Calculated properties

formula	case	method	remark	result
bare NiAl(110)	surface Ni atom (bonded to 6 Al and 4 Ni, and to Al of the adsorbate; 0.2 Å below the adsorbate-free surface's top heavy atom) beside intact adsorbed AlCl3, coverage 1.08 per nm²	r²SCAN on r²SCAN+rVV10 geometries	-	ground-state QTAIM charge of Ni -2.42 e; QTAIM charge of Ni in the presence of the core hole, including the hole's charge -1.66 e
pristine NiSi(010) in the Pnma setting with b as the smallest lattice parameter	surface Ni atom (bonded to H and 5 Si, and to Si of the adsorbate; 0.2 Å above the adsorbate-free surface's top heavy atom) beside reacted SiH3Cl (split into SiH3 (on Ni and Si) and Cl (on Si)), coverage 0.89 per nm²	r²SCAN on r²SCAN+rVV10 geometries	the thin slab distorts; the surface is metastable, as it has a lower form; other products may be lower	ground-state QTAIM charge of Ni -0.20 e; QTAIM charge of Ni in the presence of the core hole, including the hole's charge 0.12 e
isolated Ni atom on defective free-standing ML 1H-NbS2 (one V_S, upper S sublayer)	where it lands from above	rev-vdW-DF2	-	QTAIM charge of Ni 0.02 e; m_Hirshfeld(Ni) 0.00 Bohr magnetons; total magnetic moment 0 Bohr magnetons; shortest Ni-S distance 2.20 Å; shortest Ni-Nb distance 2.57 Å
amorphous CaMgSi2O6 with one added Ni atom	charge +1, mean over cells' lowest sites	r²SCAN	a learned potential made the glass	QTAIM charge of Ni 0.72 e; total magnetic moment 1 Bohr magnetons